r²SCAN on HSE06 geometries run on hexagonal La2O3 in P-3m1, Ge on La's site next to Si on La's site, charge -1, spin 1/2, about C1 symmetry, nucleus: La with 7 O at 2.32 to 2.75 Å, 3.86 Å from the atom with the most spin (remark: this charge is never the stable one; the isotropic part lacks core polarization) finished: isotropic ¹³⁹La hyperfine coupling a = 12.6 MHz, axial ¹³⁹La hyperfine coupling b (A∥ = a + 2b) = 1.78 MHz